G0W0 with the Wannier-Mott model (from r2SCAN) gives Mg3ZnTe4 (P-43m) (remark: with the binding by the Wannier-Mott model) a computed optical gap by G0W0 and the Bethe-Salpeter equation of 3.43 eV and an energy of the lowest direct exciton by G0W0 and the Bethe-Salpeter equation of 3.43 eV.
G0W0 with the Bethe-Salpeter equation (from r2SCAN) predicts that sodium trititanate (P2_1/m) has a computed optical gap by G0W0 and the Bethe-Salpeter equation of 4.11 eV, an energy of the lowest direct exciton by G0W0 and the Bethe-Salpeter equation of 4.15 eV and a computed binding energy of the exciton that the optical gap counts of 1.17 eV. As measured, it has an optical gap of 3.7 eV (pristine, undoped, UV-vis diffuse reflectance).
G0W0 with the Bethe-Salpeter equation (from r2SCAN) gives Cs4BaI6 (R-3c) a computed optical gap by G0W0 and the Bethe-Salpeter equation of 5.52 eV, an energy of the lowest direct exciton by G0W0 and the Bethe-Salpeter equation of 5.52 eV and a computed binding energy of the exciton that the optical gap counts of 0.82 eV.
G0W0 with the Bethe-Salpeter equation (from r2SCAN) gives NdNb2O6F (Imma) (remark: estimated for the indirect exciton, with the direct one at 3.75 eV; 4f levels left out) a computed optical gap by G0W0 and the Bethe-Salpeter equation of 3.52 eV.